DFT results

| Formula | Space group | Theory | Bulk modulus [GPa] |
|---|---|---|---|
| RhMg4LiF12 | I41md, #109 | DFT-r2SCAN | 94 |
| Hg5Zn3S8 | I-4m2 | DFT-r2SCAN | 65 |
| Te20O41 | P1, #1 | DFT-r2SCAN | 25 |
| Ta3Ba4LiN8 | P21/c, #14 | DFT-r2SCAN | 71 |
| BeAg2SiS4 | Pc, #7 | r²SCAN+rVV10 | 77 |
| Li2WO4·H2O | Ama2 | DFT-r2SCAN | 25 |
| MnCo3Se2S6 | R-3, #148 | DFT-r2SCAN | 97 |
| Ti3Zn2O8 | P63mc, #186 | r²SCAN+rVV10 | 169 |